crystal, space group, system, theory, remark, result
cubic triiron silicide(111) surface, "Pm3̄m, #221", 8.3 Å film, PW91, -, net magnetic moment 1.64 μB per atom
α-gallium oxide, -, "neutral Ga vacancy, 40-atom cell", PBEsol, -, mean outward shift of the defect site's first shell of neighbours 0.155 Å; largest shift of a host atom 0.254 Å
trigonal ordered Ta₀.₅Nb₀.₅N(101̄0) surface, "P3̄m1, #164", 7.6 Å film, PBE, -, mean distance to the nearest neighbour 2.159 Å; distance between the film's outermost nuclei 6.313 Å; shortest distance between two atoms 2.089 Å
tetragonal Ga₂AlAs₃, "I4̄m2, #119", -, HSEsol, doubtful: the result may owe much to the strain of another method's geometry, calculated smallest direct gap 1.327 eV
rock-salt YSb, Fm-3m, "(110) surface, 13.0 Å film", PBEsol, -, work function 4.00 eV
WN, P63mc, "Sb substituting for W, 1 in 18", PBEsol, -, density of states within about 0.4 eV of the Fermi level 0.528 states/eV per atom
monoclinic LiCaHSiO₄, "P2₁, #4", -, PBEsol, -, hole mass (harmonic mean over directions) 1.570 m_e
ordered W₀.₅Mo₀.₅SeTe, -, two-dimensional structure, r2SCAN, -, mean electron effective mass 0.45 electron masses